Calculated properties

GeSi3O8 (Cmmm), -0.5% biaxial strain in the (001) plane by rigid-ion Morse (force field) -> strain energy per atom 0.580 meV per atom, average in-plane stress (tensile positive) -2.203 GPa
trigonal PbSiC$_2$ (P3m1, trigonal), -2% equibiaxial strain in (0001) by LDA -> strain energy per atom 14.38 meV per atom, average in-plane stress (tensile positive) -8.992 GPa
orthorhombic TaCl$_2$I$_2$ (Immm, orthorhombic), shear strain of +6.75% between the [010] and [100] directions by r2SCAN+D3(BJ) -> strain energy per atom 3.246 meV per atom, tangential stress 0.501 GPa
tetragonal LuIn$_2$Ga (P4/mmm, tetragonal), +1.6% uniaxial deformation along [100], cell otherwise fixed by PBEsol (remark: doubtful) -> strain energy per atom 1.521 meV per atom
graphite (carbon) (P6$_3$/mmc, hexagonal), (0001)-plane biaxial strain: +3%, cell clamped out of plane by rVV10 -> strain energy per atom 56.49 meV per atom, average in-plane stress (tensile positive) 31.67 GPa
monoclinic ordered W$_{0.25}$Mo$_{0.75}$O$_3$ (Pm, monoclinic), -1.2% equibiaxial strain in (001) by r2SCAN+rVV10 -> strain energy per atom 3.101 meV per atom, average in-plane stress (tensile positive) -3.419 GPa
monoclinic PtSSe (C2/m, monoclinic), +4.5% equibiaxial strain in (010) by PBE+D3(BJ) -> strain energy per atom 28.05 meV per atom, average in-plane stress (tensile positive) 4.915 GPa
monoclinic HfSnS$_3$Se (Cm, monoclinic), (001)-plane biaxial strain: +2%, cell clamped out of plane by rev-vdW-DF2 -> strain energy per atom 5.873 meV per atom, average in-plane stress (tensile positive) 1.876 GPa
monoclinic YLuSi$_2$O$_7$ (C2, monoclinic), +1.6% equibiaxial strain in (001) by PBE -> strain energy per atom 4.003 meV per atom, average in-plane stress (tensile positive) 3.200 GPa
rhombohedral Sc$_4$In$_3$N$_7$ (R$\bar{3}$m, rhombohedral), +1% equibiaxial strain in (0001) by PBE -> strain energy per atom 2.964 meV per atom, average in-plane stress (tensile positive) 4.094 GPa
HfTiGe2Si2 (F222), +0.8% biaxial strain in the (010) plane by CHGNet 0.3.0 (machine-learned potential) -> strain energy per atom 0.838 meV per atom, average in-plane stress (tensile positive) 0.949 GPa
monoclinic ordered Zr$_{0.8}$Ti$_{0.2}$N (C2/m, monoclinic), -1.5% equibiaxial strain in (001) by PET-OMat-S (machine-learned potential) -> strain energy per atom 7.743 meV per atom, average in-plane stress (tensile positive) -7.264 GPa